Computed values

Within r2SCAN meta-GGA, orthorhombic MnFe4(1 1 5) in Fmmm is found to have a vacuum work function of 4.65 eV.